Computed values

Cr3SeI4Cl3 [P3m1, trigonal] / HSE06 / calculated band gap Eg 1.67 eV
HgReO4 [P21/c] / HSE06 / calculated band gap Eg 3.60 eV